r²SCAN run on H2CaCdO2Cl2 (P3m1), 1 + 1 superlattice finished: volume = 15.5 Å³ per atom
GGA-PBEsol run on Zr2NiPtGe2 (P-4m2), 3 + 3 superlattice finished: energy of formation = -0.92 eV per atom